Calculated properties

## O_i near the SiO2/Si0.5Ge0.5(001) interface, Si0.5Ge0.5 strained to Si, 1.7 Å into the Si0.5Ge0.5 from interface 1, bonded to 2 Si at charge 0, bonded to 3 Si at charge -2, Fermi level at the VBM of Si0.5Ge0.5, against O2 molecules
HISS results
remark: one site in one model; not checked against measurements
ΔH_f (q = 0): -4.69 eV

## NiAl (nickel monoaluminide) in #221, He at a vacancy trap on the Al sublattice
r²SCAN results
remark: not checked against measurements; the lone vacancy reconstructs, with one Ni atom moved from its own site to a site of Al
common logarithm of the vacancy content per matrix atom that puts half of the He in He–vacancy complexes at 100 °C: -40.4
common logarithm of the vacancy content per matrix atom that puts half of the He in He–vacancy complexes at 400 °C: -22.1
common logarithm of the vacancy content per matrix atom that puts half of the He in He–vacancy complexes at 800 °C: -13.6

## hydroxylated α-cristobalite SiO2(101) (4.9 OH/nm², single silanols), etch step (*O)SnF3 + H2O(g) → *OH + SnF3(OH)(g) (H2O breaking the last Sn-O back bond; once the site has reacted with 2 HF; Sn in place of the reacting Si atom; the site also has a dative bond to *OH), lateral cell size: 1.63 nm²
HSE06-D3(BJ)//r²SCAN+rVV10 results
calculated band gap of the thin slab before the reaction step, including surface states: 6.84 eV
slab valence band maximum (VBM) including surface states, relative to vacuum, before reaction: -9.62 eV
lowest unoccupied orbital energy of the initial slab on the absolute vacuum scale: -2.78 eV

## gas-phase protonolysis TS for TiBr4 + CH3SH → Ti(CH3S)Br3 + HBr, S = 0 pathway
ωB97X-D3(BJ) results
Ti···Br separation in the bond undergoing cleavage: 2.92 Å
order of the breaking titanium-bromine bond from Mayer analysis: 0.42
H···S separation in the bond undergoing cleavage: 1.81 Å
order of the breaking hydrogen-sulfur bond from Mayer analysis: 0.27
bond-forming Ti···S distance: 2.34 Å
Mayer's bond order for the nascent titanium-sulfur bond: 0.98

## clean Cu(110), Si atom (in C3H9Si; bonded to 3 C, and to 2 Cu of the surface) of the adsorbed product of the step SiMe3(NMe2) → SiMe3* + NMe2*, at a coverage of 0.93/nm²
RPBE ΔSCF on r²SCAN+rVV10 geometries results
remark: not checked against measurements; the product may have lower forms
core-level Si 2p3/2 binding-energy shift (relative to Si bonded to N and 3 C in gaseous SiMe3(NMe2), after adding the adsorbate-free surface's work function): -2.10 eV

## gaseous InCl2(hfac), name: dichloro(hexafluoroacetylacetonato)indium
G0W0@ωB97X-D3(BJ)//ωB97X-D3(BJ) results
remark: not checked against measurements
E_B of occupied level 20 (numbered from the HOMO, degenerate levels grouped): 21.0 eV
E_B of occupied level 21 (numbered from the HOMO, degenerate levels grouped): 21.8 eV
E_B of occupied level 22 (numbered from the HOMO, degenerate levels grouped): 22.7 eV
E_B of occupied level 23 (numbered from the HOMO, degenerate levels grouped): 24.4 eV
E_B of occupied level 24 (numbered from the HOMO, degenerate levels grouped): 24.4 eV
E_B of occupied level 25 (numbered from the HOMO, degenerate levels grouped): 24.6 eV

## F_i near the a-HfO2/a-InGaZn4O7 interface, 3.3 Å into the amorphous InGaZn4O7 from interface 1, bonded to 1 In + 1 Zn at charge -1, Fermi level at the VBM of amorphous InGaZn4O7, against F2 molecules
HSE06 results
remark: one site in one model; includes a wider rearrangement of the stack; not converged with the cell's size; not checked against measurements
ΔH_f (q = -1): -0.08 eV

## luzonite-type Ga0.75Al0.25As, substitutional vanadium impurity at the Ga site, ordered alloy
DD-RSH-CAM results
remark: this method missed its lab check
maximum stable charge state, q_max: 0.00 e
lowest stable net charge: -1 e